Computed values

Crystal; System; Theory; Remark; Result
the aqueous cleavage of the Si-O bond of Si(OH)2F-OSi(OH)3 (a cluster model of SiO2) by water; 3 further explicit waters, in pure water, associative path; DLPNO-CCSD(T)/CBS//B3LYP-D4 plus ωB97M-V/SMD solvation; "this method missed its lab check; in ωB97M-V/SMD it lies below a neighboring minimum, so is no barrier from that side"; "Gibbs energy ΔG of transition state 2 (transfer of hydrogen) relative to the infinitely separated reactants at 25 °C 51.7 kJ/mol; Gibbs energy ΔG of transition state 3 (hydrogen transfer step) with respect to infinitely separated reactants at 25 °C 60.2 kJ/mol"
the aqueous cleavage of the Ge-Ge bond of Ge(GeH3)(OH)2-GeH3 (a cluster model of germanium) by water (helped by F⁻); 3 further explicit waters, etchant at 1 mol/L, direct path with no adduct; r²SCAN-D4/SMD//B3LYP-D4; "this method missed its lab check; in ωB97M-V/SMD it lies below a neighboring minimum, so is no barrier from that side"; Gibbs energy ΔG of transition state 2 (transfer of hydrogen) relative to the infinitely separated reactants at 25 °C 100.3 kJ/mol
hydrolysis of Si(OSiH3)(NH2)2-NHSiH3 (a SiON cluster model) at the Si-N bond by liquid water; 3 further explicit waters, in pure water, associative path; PBE0-D3(BJ)/SMD//B3LYP-D4; "this method missed its lab check; in ωB97M-V/SMD it lies below a neighboring minimum, so is no barrier from that side"; "Gibbs energy ΔG of transition state 2 (transfer of hydrogen) relative to the infinitely separated reactants at 25 °C 29.3 kJ/mol; Gibbs energy ΔG of transition state 3 (hydrogen transfer step) with respect to infinitely separated reactants at 25 °C 27.3 kJ/mol"
Zr–N bond scission by HCl(aq) in the Zr(OH)3-NHZr(OH)3 cluster model of an oxidized Zr nitride surface; 3 further explicit waters, etchant at 1 mol/L, its parts already together, a path on which the metal first binds the new group; PBE0-D3(BJ)/SMD//B3LYP-D4; "this method missed its lab check; no saddle was found, so a constrained structure stands in for it; includes the metal's uptake of water; the metal may hold too few waters; forms with a further bridge, which can be much lower, were left out"; G_rel(TS2) at 25 °C (Zr–N bond rupture, isolated reactants = 0) -102.9 kJ/mol
aqueous cleavage of the Si-O bond of Si(OH)2F-OSiH3 (a cluster model of SiO2) by water (helped by NH4⁺); 3 further explicit waters, etchant at 1 mol/L, associative path; ωB97M-V/C-PCM//B3LYP-D4; "this method missed its lab check; in ωB97M-V/SMD it lies below a neighboring minimum, so is no barrier from that side"; "Gibbs energy ΔG of transition state 2 (transfer of hydrogen) relative to the infinitely separated reactants at 25 °C 61.7 kJ/mol; Gibbs energy ΔG of transition state 3 (hydrogen transfer step) with respect to infinitely separated reactants at 25 °C 59.2 kJ/mol"
Si(SiH3)F2-SiH3 + HF + AcOH (aqueous Si–Si cleavage, Si cluster model); 3 further explicit waters, etchant at 1 mol/L, its parts already together, associative path; PBE0-D3(BJ)/SMD//B3LYP-D4; "this method missed its lab check; no saddle was found, so a constrained structure stands in for it"; relative Gibbs energy of TS2 (Si-Si cleavage, 25 °C, separated reactants = 0) 79.5 kJ/mol
the aqueous cleavage of the Si-N bond of Si(NH2)2(OH)-NHSiH3 (a cluster model of silicon nitride) by H2O2 (keeping its O-O bond); 3 further explicit waters, etchant at 1 mol/L, associative path; r²SCAN-D4/SMD//B3LYP-D4; "this method missed its lab check; in ωB97M-V/SMD it lies below a neighboring minimum, so is no barrier from that side"; Gibbs energy ΔG of transition state 2 (transfer of hydrogen) relative to the infinitely separated reactants at 25 °C 2.5 kJ/mol
the aqueous cleavage of the Sn-N bond of Sn(OH)3-NHSn(OH)3 (a cluster model of the oxidised surface of a nitride of Sn) by H3PO4; 3 further explicit waters, etchant at 1 mol/L, a path on which the metal first binds the new group; PBE0-D3(BJ)/SMD//B3LYP-D4; "this method missed its lab check; no saddle was found, so a constrained structure stands in for it; includes the metal's uptake of water; the metal may hold too few waters; forms with a further bridge, which can be much lower, were left out"; G_rel(TS2) at 25 °C (Sn–N bond rupture, isolated reactants = 0) -52.1 kJ/mol
Si-C hydrolysis step in acidic wet etching of low-k OSG (modeled by the Si(OH)3-CH3 cluster) with aqueous H3O⁺; 3 further explicit waters, etchant at 1 mol/L, dissociative path; DLPNO-CCSD(T)/CBS//B3LYP-D4 plus ωB97M-V/SMD solvation; "this method missed its lab check; no saddle was found, so a constrained structure stands in for it; probably too high, as the hydronium must stay beside the bond"; Gibbs energy of the Si–O bond-forming transition state (TS2) at 25 °C measured from the reactants at infinite separation 149.3 kJ/mol
Si-N bond breaking in silicon nitride (modeled by the cluster Si(NHSiH3)2(OH)-NHSiH3) by H2O with assistance from 1,2-ethanediamine in aqueous solution; 3 further explicit waters, etchant at 1 mol/L, associative path; r²SCAN-D4/SMD//B3LYP-D4; "this method missed its lab check; in ωB97M-V/SMD it lies below a neighboring minimum, so is no barrier from that side"; "Gibbs energy ΔG of transition state 2 (transfer of hydrogen) relative to the infinitely separated reactants at 25 °C 46.0 kJ/mol; Gibbs free energy of the fourth transition state (Si-N bond cleavage) relative to the separated reactants at 25 °C 24.2 kJ/mol"
aqueous cleavage of the Si-O bond of Si(OH)2-O in the ring Si(OH)2O(Si(OH)2O)2 (a cluster model of strained SiO2) by HF with H3O⁺; 3 further explicit waters, etchant at 1 mol/L, its parts already together, associative path; PBE0-D3(BJ)/SMD//B3LYP-D4; "this method missed its lab check; in ωB97M-V/SMD it lies below a neighboring minimum, so is no barrier from that side"; Gibbs energy ΔG of transition state 2 (transfer of hydrogen) relative to the infinitely separated reactants at 25 °C 35.6 kJ/mol
aqueous cleavage of the Si-As bond of Si(OH)3-AsH2 (a cluster model of arsenic-doped silicon) by OH⁻; 3 further explicit waters, etchant at 1 mol/L, associative path; ωB97M-V/SMD//B3LYP-D4; "this method missed its lab check; in ωB97M-V/SMD it lies below a neighboring minimum, so is no barrier from that side"; G_rel(TS2) at 25 °C (Si–As bond rupture, isolated reactants = 0) -3.3 kJ/mol
aqueous cleavage of the Ge-Ge bond of GeH3-GeH3 (a cluster model of germanium) by HF2⁻; 3 further explicit waters, etchant at 1 mol/L, direct path with no adduct; r²SCAN-D4/SMD//B3LYP-D4; "this method missed its lab check; in ωB97M-V/SMD it lies below a neighboring minimum, so is no barrier from that side"; Gibbs energy ΔG of transition state 2 (transfer of hydrogen) relative to the infinitely separated reactants at 25 °C 134.4 kJ/mol
HF-induced splitting of Si(OH)3-OSiH3 (SiO2 model cluster) at its Si–O bond under aqueous conditions; 4 further explicit waters, etchant at 1 mol/L, associative path; PBE0-D3(BJ)/SMD//B3LYP-D4; "this method missed its lab check; in ωB97M-V/SMD it lies below a neighboring minimum, so is no barrier from that side"; "Gibbs energy ΔG of transition state 2 (transfer of hydrogen) relative to the infinitely separated reactants at 25 °C 43.5 kJ/mol; Gibbs free energy of TS3 (Si-O bond cleavage) relative to the separated reactants at 25 °C 45.9 kJ/mol"
aqueous reaction of H3PO4 plus H3O⁺ with B(OH)2-OSi(OH)3 (a cluster representing borosilicate glass) that breaks the B-O bond; 3 further explicit waters, etchant at 1 mol/L, its parts already together, associative path; PBE0-D3(BJ)/SMD//B3LYP-D4; "this method missed its lab check; in ωB97M-V/SMD it lies below a neighboring minimum, so is no barrier from that side"; "Gibbs energy ΔG of transition state 2 (transfer of hydrogen) relative to the infinitely separated reactants at 25 °C 44.3 kJ/mol; Gibbs free energy of TS3 (B-O bond cleavage) relative to the separated reactants at 25 °C 49.7 kJ/mol"
Si nitride Si-N bond cleavage by H3PO4 + H3O⁺ (Si(NH2)3-N(SiH3)2 cluster, water as solvent); 3 further explicit waters, etchant at 1 mol/L, its parts already together, associative path; ωB97M-V/C-PCM//B3LYP-D4; "this method missed its lab check; in ωB97M-V/SMD it lies below a neighboring minimum, so is no barrier from that side"; "Gibbs energy ΔG of transition state 2 (transfer of hydrogen) relative to the infinitely separated reactants at 25 °C -74.2 kJ/mol; G_rel of the 4th TS (H transfer, 25 °C, zero at separated reactants) -120.9 kJ/mol"